Simulation summary

crystal & system & theory & remark & result \\
\hline
free-standing (-101) slab of monoclinic (P21/c) Hf$_{0.5}$Zr$_{0.5}$O$_2$ with 12 cation layers & Hf and Zr in alternate planes, bare & r²SCAN+rVV10 & not checked against measurements; the k-mesh can miss a band edge & IP (average of both sides) 6.89 eV; electron affinity referenced to the mean vacuum level of the two surfaces 2.55 eV; computed energy gap (counting any surface states) 4.3 eV \\
vacuum-separated HfO$_2$ (110) slab containing 6 cation planes and constructed from the non-centrosymmetric orthorhombic structure (space group Pca2_1) & polar axis c, bare & r²SCAN+rVV10 & the same calculation in HSE06 missed its lab check; the k-mesh can miss a band edge & bulk-referenced ionization potential (average of the two surfaces) 6.25 eV \\
a free-standing (100) film of 2 cation layers cut from antipolar orthorhombic (Pbca) ZrO2 & indexed on a 10.1 × 5.3 × 5.1 Å cell, bare & HSE06 on r²SCAN+rVV10 geometries & not checked against measurements; the k-mesh can miss a band edge & IP (average of both sides) 8.21 eV; electron affinity referenced to the mean vacuum level of the two surfaces 3.00 eV; computed energy gap (counting any surface states) 5.2 eV \\